First-principles data

Task: estimate the r2SCAN result for Fe$_{2}$CoPt (P4/mmm).
Answer: bulk modulus K 207 GPa

Q: What does r2SCAN give for Nb$_{4}$BN$_{2}$ (Cmcm)?
A: The bulk modulus K is 279 GPa.